[hybrid DFT (HSE06)] orthorhombic Mg5TeSe4 (No. 71), +2% biaxial strain in the (100) plane, other dimensions held: theoretical band gap = 1.46 eV